Calculated properties

SnSCNF in Pnma, No. 62, neutral vacancy on the Sn sublattice, 40-atom supercell, referenced to the pure elements by DFT (LDA) (remark: doubtful: it includes the strain energy of another functional's geometry) => formation energy 3.95 eV
scheelite-type LuVO4, (101) surface, 9.0 Å slab by HSE12s => calculated band gap 5.02 eV [experimental value: bulk LuVO4 (I41/amd): band gap 3.8 eV (single crystal)]
MgCoO3 in R-3, (10-11) surface, 8.1 Å film by r2SCAN+rVV10 => calculated band gap 0.53 eV
Ti4RhPd in P4/mmm, neutral Rh-on-Ti antisite (next to 4 Pd, 1 Rh and 9 Ti), 54-atom cell by hybrid DFT (HSE06) => density of states within about 0.4 eV of the Fermi level 0.486 states/eV per atom
Hf2IrSi2 in Immm, No. 71, (100) surface, 7.5 Å slab by r2SCAN+SOC (remark: doubtful: it includes the strain energy of another functional's geometry) => surface energy 2.64 J/m²
Sr2PbGe2 in Cmmm, No. 65, neutral vacancy on the Pb sublattice, 30-atom supercell, referenced to the pure elements by r2SCAN+rVV10 => formation energy 1.11 eV
Ca2Ir2InSn3 in Cm, No. 8, (010) surface, 10.8 Å slab by r2SCAN+D3(BJ)-ATM => density of states within about 0.2 eV of the Fermi level 0.549 states/eV per atom
BaAsF in C2/m, No. 12, (010) surface, 8.9 Å slab by DFT (r2SCAN) => surface energy 0.33 J/m²
Mg2IrZn2 in C2/c, No. 15, (001) surface, 9.9 Å slab by hybrid DFT (HSE06) => calculated band gap 0.00 eV
TiIr8 in I4/mmm, No. 139 by PET-OMat-S (machine-learned potential) => bulk modulus 305 GPa
NiCd3 in Pm-3m, No. 221, (111) surface, 4.7 Å slab by DFT (r2SCAN) => surface energy 0.68 J/m²
Mn7InN2 in P4/mmm, No. 123, neutral vacancy on the Mn sublattice (site 3 of 4), 40-atom supercell by PBEsol+DMFT => largest lasting moment of a d shell in the paramagnet 3.855 μB, largest instantaneous moment of a d shell 3.952 μB
ZnPS3 in R-3, No. 148, free-standing 2D crystal, 2 ML by rev-vdW-DF2 => electron affinity 4.10 eV
Ti2MoFe in P4/mmm, (110) surface, 4.3 Å film by HISS => calculated band gap 0.00 eV
Sc4GeC2Bi in P-6m2, No. 187 by DFT (LDA) => density of states within about 0.4 eV of the Fermi level 0.307 states/eV per atom
Y4SiSb2 in I-42d, No. 122 by r2SCAN+D3(BJ) => density of states within about 0.4 eV of the Fermi level 0.770 states/eV per atom